clean Rh(111) surface, Cl atom (bonded to 3 Rh of the surface; one of 2 alike) of reacted InCl3 (split into ClIn (on Rh) and 2 × Cl (on Rh)), coverage 1.01 × 10¹⁴ cm⁻² / r2SCAN+rVV10 (remark: other products may be lower) / smallest r(Cl–Rh) to a substrate atom: 2.41 angstrom / d_max(Cl–Rh_surf): 2.43 angstrom / perpendicular height above the outermost heavy atom of the adsorbate-free substrate: 1.9 angstrom